Computed values

DFT (r2SCAN) gives LaPt6B2 (P6/mmm) a density of 14.54 g/cm^3, an energy relative to competing phases of -74 meV per atom, an energy of cohesion of 6.36 eV per atom and a D(E$_{F}$) of 0.30 per eV per atom.
r2SCAN+rVV10 predicts that AlCuBr$_{4}$ (P-42c, No. 112) has a density of 4.08 g/cm^3, an energy relative to competing phases of -13 meV per atom and an energy of cohesion of 3.26 eV per atom.
r2SCAN+rVV10 gives MoNb$_{4}$Sb$_{2}$Te$_{2}$ (C2/m, No. 12) a density of 8.36 g/cm^3, an energy relative to competing phases of 68 meV per atom, an energy of cohesion of 5.16 eV per atom and a D(E$_{F}$) of 0.53 per eV per atom.
DFT (r2SCAN) predicts that brannerite-type V$_{2}$MgO$_{6}$ (C2/m, No. 12) has a density of 3.65 g/cm^3, an energy relative to competing phases of 13 meV per atom and an energy of cohesion of 5.78 eV per atom.
r2SCAN+rVV10 predicts that BaS$_{2}$H$_{2}$ (P-1, No. 2) has a density of 2.96 g/cm^3 and an energy of cohesion of 3.72 eV per atom.
DFT (r2SCAN) predicts that SnCdSCl2 (Cmcm) has a density of 4.31 g/cm^3, an energy relative to competing phases of -9 meV per atom and an energy of cohesion of 3.01 eV per atom. Measurements on SnCdSCl2 (orthorhombic) find a density of 4.491 g/cm³ (calculated from X-ray cell).
DFT (PBEsol) gives Au$_{2}$SrNa (Fm-3m, No. 225) a density of 8.70 g/cm^3 and a D(E$_{F}$) of 0.31 per eV per atom.
r2SCAN+rVV10 gives BiPbTlF$_{6}$ (P3m1, No. 156) a density of 7.56 g/cm^3, an energy relative to competing phases of 63 meV per atom and an energy of cohesion of 3.91 eV per atom.
DFT (r2SCAN) gives NiGeS (Pmn2$_{1}$, No. 31) a density of 5.97 g/cm^3, an energy of cohesion of 4.24 eV per atom and a D(E$_{F}$) of 0.141 per eV per atom.
DFT (r2SCAN) predicts that RhAsS (Pmn21) has a density of 6.91 g/cm^3 and an energy relative to competing phases of 30 meV per atom. Experiment gives RhAsS (pyrite type, Pa-3) a density of 7.22 g/cm³ (298 K, X-ray density).
r2SCAN+rVV10 gives PbRb$_{3}$F$_{7}$ (Cm, No. 8) a density of 4.66 g/cm^3, an energy relative to competing phases of 24 meV per atom and an energy of cohesion of 3.77 eV per atom.
DFT (r2SCAN) predicts that Ir$_{3}$Zr$_{5}$N (I4/mcm, No. 140) has a density of 10.62 g/cm^3, an energy relative to competing phases of 176 meV per atom, an energy of cohesion of 7.04 eV per atom and a D(E$_{F}$) of 0.66 per eV per atom.